Simulation summary

| crystal | symmetry | case | functional | remark | result |
|---|---|---|---|---|---|
| antiparallel CdI2-type PbBr2 bilayer, AbC AcB → AbC BaC interlayer sliding | - | registry given bottom first, anions in caps | optB86b-vdW | the same calculation in r2SCAN+rVV10 missed its lab check; sensitive to the choice of valence shells | Frenkel–Kontorova width of a shear-type domain wall 2.09 nm |
| a-InGaZnO (In:Ga:Zn = 1:4:1) | - | O atom (bonded to 1 In, 1 Ga and 1 Zn at 1.90 to 2.10 Å), no defects, quench #8 | DFT (r2SCAN) | such values missed their lab check; a learned potential made the glass | C_Q (e²qQ/h) of ¹⁷O 5.27 MHz; electric field gradient asymmetry parameter 0.85 |
| hydroxylated monoclinic HfO2(001), with 7.6 bridging OH per nm² | - | recoil ejection of O from the surface, kick along the outward normal to the O atom, which has 2 O-Hf bonds to the surface and lies 0.78 Å below the highest atom, 1.06 nm² cell at 0 K | PBEsol on r²SCAN geometries | not checked against measurements | neutral O removal energy at frozen geometry 10.01 eV |
| interstitial O near the monoclinic HfO2(001)/amorphous SiO2 interface | - | 5.4 Å into the amorphous SiO2 from interface 2, bonded to 2 Si at charge 0, bonded to 2 Si at charge -2, Fermi level at the VBM of monoclinic HfO2, against O2 molecules | DFT (r2SCAN) | one site in one model; the defect moves or rebonds away from this site; not checked against measurements | ΔEf, charge state 0 1.88 eV; ΔEf, charge state -1 3.49 eV |
| NbAl3 | I4/mmm | D022 structure, under a constant hydrostatic pressure of 8 GPa, in tension along [001], other stresses relaxed, stress and strain counted from the hydrostatic state | DFT (r2SCAN) | - | strain enthalpy at 15% tensile strain 269.3 meV/atom; strain enthalpy at 17.5% tensile strain 350.3 meV/atom |
| α-quartz SiO2 | - | complex formed by carbon incorporated on the silicon sublattice and hafnium incorporated on the silicon sublattice, charge +1, spin 1/2, about C1 symmetry, nucleus: O with 1 Si at 1.68 Å, with the most spin | hybrid DFT (HSE06) | - | p-projected spin magnetization within the atom's PAW sphere 0.713 electrons |
| reaction (Cp)* → CHCHCHCHCH* on Al-terminated Ni2Al3(10-11) | - | - | r²SCAN+rVV10//rev-vdW-DF2 | not checked against measurements | ΔrE for separately adsorbed species 0.08 eV |
| beta-Ga2O3 | - | complex formed by hafnium incorporated on the gallium sublattice and a native oxygen interstitial, charge 0, spin 1/2, on the Ga site with 6 O at a mean 2.00 Å, about C1 symmetry, nucleus: Ga with 5 O at 1.86 to 2.00 Å, 2.0 Å from the atom with the most spin | DD-PBE0 on HSE06 geometries | this charge is never the stable one; the isotropic part lacks core polarization | ⁶⁹Ga isotropic hyperfine coupling -95.0 MHz; Ga-69 dipolar hyperfine constant A_dip (A∥ = A_iso + 2A_dip) -2.40 MHz |
| reaction WO2Cl2* + Si* -> WO2Cl* + SiCl* on silicon-terminated tetragonal WSi2(112) precovered with 14.5 Si/nm² | - | surface cell area 1.24 nm² | harmonic transition-state theory on r²SCAN+rVV10//rev-vdW-DF2 | the same calculation in rev-vdW-DF2 missed its lab check on clean surfaces' barriers; the surface itself rearranges; the search may have missed a lower arrangement of the layer; only an estimate, as no saddle converged; may be too fast, as any rise to the separated fragments isn't counted | log10(kf/s⁻¹) at 200 °C, per site at unit coverages 5.4; log10(kf/s⁻¹) at 300 °C, per site at unit coverages 6.6; log10(kf/s⁻¹) at 400 °C, per site at unit coverages 7.4 |
| gaseous SiF(NMe2)3 | - | name: tris(dimethylamino)fluorosilane | G0W0@ωB97X-D3(BJ)//ωB97X-D3(BJ) | - | ionisation energy of occupied level 13, counted from the highest, degenerate levels grouped 17.7 eV |
| InP | F-43m | PKA on the In sublattice, single 11.9 eV recoil event, 4 P nearest neighbours, 144-atom supercell at 0 K, initial velocity ~3° from [111] and 3° from the vector to one of those neighbours, aimed to miss the P atom 2.5 Å ahead by 0.1 Å | HSE06 on r²SCAN geometries | not checked against measurements | excess potential energy ΔE_pot over the pristine lattice at the trajectory's highest-energy snapshot 10.60 eV |
| N2H4* decomposition to 2 NH2* on the acetylacetonate-covered Ir(211) surface (1.6 ligands/nm²) | - | 1.82 nm² cell, acac: acetylacetonate | rev-vdW-DF2 | the layer has a lower arrangement that the search missed; the layer rearranges into a higher form than its reference, and a lower one may exist; the search may have missed a lower arrangement of the layer | N–N distance at the transition state (breaking bond) 1.88 Å; abs(ν_imag) at the TS, rigid slab 372 cm^-1; net Bader charge of the adsorbate at the transition state 0.07 e; ΔE_ZPE‡ for the forward reaction -0.11 eV |